Simulation summary

monoclinic In<sub>2</sub>Ge<sub>2</sub>O<sub>7</sub>, 7.5 GPa by PBE → longest In bond length in the first coordination shell 2.212 Å, volumetric strain -5.297 %